cubic intermetallic Mn4Co5Cu3Al4 (space group P-43m) | MACE-MPA-0 (machine-learned potential) | shear modulus (VRH average): 68.04 GPa | VRH Young's modulus: 178.0 GPa | highest zone-center phonon frequency of the computed cell: 317.3 cm^-1 | enthalpy of mixing ΔH_mix from the Fm-3m end members MnCo2Al and MnCu2Al: 29.52 meV/atom | polycrystalline Poisson's ratio ν (Hill average): 0.308 | polycrystalline P-wave velocity: 5.947 km s⁻¹
monoclinic PbSn4Se5S (space group C2/m) | PET-MAD-S 1.6 (machine-learned potential) | shear modulus (VRH average): 20.17 GPa | VRH Young's modulus: 52.19 GPa | highest zone-center phonon frequency of the computed cell: 150.6 cm^-1 | enthalpy of mixing ΔH_mix from the C2/m end members Sn5Se5S and Pb5Se5S: -13.65 meV/atom | polycrystalline Poisson's ratio ν (Hill average): 0.294 | polycrystalline P-wave velocity: 3.384 km s⁻¹
monoclinic intermetallic Rh2Ga5 (space group C2/c) | PET-OMAD-S (machine-learned potential) | shear modulus (VRH average): 36.82 GPa | VRH Young's modulus: 99.71 GPa | polycrystalline Poisson's ratio ν (Hill average): 0.354 | polycrystalline P-wave velocity: 4.389 km s⁻¹ | S-wave velocity of the polycrystalline material: 2.087 km s⁻¹ | Debye characteristic temperature from elastic data: 280.0 K
orthorhombic intermetallic Pd6MgIn (space group Cmmm) | PET-OMAD-S (machine-learned potential) | shear modulus (VRH average): 46.26 GPa | VRH Young's modulus: 126.1 GPa | highest zone-center phonon frequency of the computed cell: 259.7 cm^-1 | enthalpy of mixing ΔH_mix from the I4/mmm end members Pd3In and Pd3Mg: -0.019 meV/atom | polycrystalline Poisson's ratio ν (Hill average): 0.362 | polycrystalline P-wave velocity: 4.511 km s⁻¹
Ag8Al (space group I4/mmm) | EAM (force field) | shear modulus (VRH average): 29.81 GPa | VRH Young's modulus: 81.35 GPa | c11: 151.5 GPa | c12: 60.06 GPa | c13: 88.71 GPa | c33: 121.4 GPa
orthorhombic intermetallic CaAuAl2 (space group Cmcm) | PET-MAD-S 1.6 (machine-learned potential) | shear modulus (VRH average): 42.10 GPa | VRH Young's modulus: 105.2 GPa | polycrystalline Poisson's ratio ν (Hill average): 0.250 | polycrystalline P-wave velocity: 4.580 km s⁻¹ | S-wave velocity of the polycrystalline material: 2.646 km s⁻¹ | Debye characteristic temperature from elastic data: 321.7 K
orthorhombic Al3InAs2P2 (space group Pmm2) | r2SCAN | shear modulus (VRH average): 43.74 GPa | VRH Young's modulus: 110.6 GPa | enthalpy of mixing ΔH_mix from the Pmm2 end members InAl3As4 and InAl3P4: 7.984 meV/atom | polycrystalline Poisson's ratio ν (Hill average): 0.264 | empirically estimated Vickers hardness: 6.605 GPa | polycrystalline P-wave velocity: 6.069 km s⁻¹
monoclinic AuRb4Br2Cl (space group P2/m) | PET-OMAD-S (machine-learned potential) | shear modulus (VRH average): 6.97 GPa | VRH Young's modulus: 17.90 GPa | polycrystalline Poisson's ratio ν (Hill average): 0.284 | polycrystalline P-wave velocity: 2.433 km s⁻¹ | S-wave velocity of the polycrystalline material: 1.335 km s⁻¹ | Debye characteristic temperature from elastic data: 130.7 K
orthorhombic intermetallic Au4CuGa2 (space group Pbam) | SevenNet-l3i5 (machine-learned potential) | shear modulus (VRH average): 11.37 GPa | VRH Young's modulus: 32.45 GPa | polycrystalline Poisson's ratio ν (Hill average): 0.427 | polycrystalline P-wave velocity: 2.554 km s⁻¹ | S-wave velocity of the polycrystalline material: 0.912 km s⁻¹ | Debye characteristic temperature from elastic data: 119.5 K
ZrTi2In5 (space group I4/mmm) | PET-OMat-S (machine-learned potential) | shear modulus (VRH average): 42.81 GPa | VRH Young's modulus: 109.1 GPa | c11: 132.2 GPa | c12: 44.50 GPa | c13: 63.40 GPa | c33: 116.6 GPa
orthorhombic Ga3AlAu2Cu2Zr4 (space group Cmm2) | r2SCAN | shear modulus (VRH average): 59.42 GPa | VRH Young's modulus: 153.6 GPa | enthalpy of mixing ΔH_mix from the P-43m end members Zr4Au4AlGa3 and Zr4Cu4AlGa3: 13.14 meV/atom | polycrystalline Poisson's ratio ν (Hill average): 0.293 | polycrystalline P-wave velocity: 5.004 km s⁻¹ | S-wave velocity of the polycrystalline material: 2.709 km s⁻¹
trigonal SnGe2Se2Te (space group P3m1) | PET-MAD-S 1.6 (machine-learned potential) | shear modulus (VRH average): 19.17 GPa | VRH Young's modulus: 46.87 GPa | c11: 74.18 GPa | c12: 19.05 GPa | c13: 21.86 GPa | c33: 23.32 GPa
V4InGaC2 (space group P-6m2) | PET-OMat-S (machine-learned potential) | shear modulus (VRH average): 108.8 GPa | VRH Young's modulus: 263.3 GPa | c11: 284.1 GPa | c12: 69.39 GPa | c13: 96.44 GPa | c33: 272.8 GPa
monoclinic ScBiO4 (scandium bismuth oxide) (space group P2/c) | MACE-MPA-0+D3(BJ) (machine-learned potential) | shear modulus (VRH average): 62.44 GPa | VRH Young's modulus: 163.7 GPa | polycrystalline Poisson's ratio ν (Hill average): 0.311 | polycrystalline P-wave velocity: 5.801 km s⁻¹ | S-wave velocity of the polycrystalline material: 3.038 km s⁻¹ | Debye characteristic temperature from elastic data: 430.2 K
VCoNi2Si5 (space group Imm2) | PET-OMat-S (machine-learned potential) | shear modulus (VRH average): 55.58 GPa | VRH Young's modulus: 148.8 GPa | polycrystalline Poisson's ratio ν (Hill average): 0.339 | polycrystalline P-wave velocity: 6.668 km s⁻¹ | S-wave velocity of the polycrystalline material: 3.294 km s⁻¹ | Debye characteristic temperature from elastic data: 465.3 K
trigonal W4Se5Te3 (space group P3m1) | rev-vdW-DF2 | shear modulus (VRH average): 35.71 GPa | VRH Young's modulus: 85.37 GPa | c11: 168.7 GPa | c12: 31.40 GPa | c13: 11.55 GPa